| compound | symmetry | functional | result |
|---|---|---|---|
| ThAsTe | P4/nmm | r2SCAN+rVV10 | calculated band gap 0.0 eV |
| MnVS3 | R-3 | r²SCAN | E_f -1.0 eV atom⁻¹ |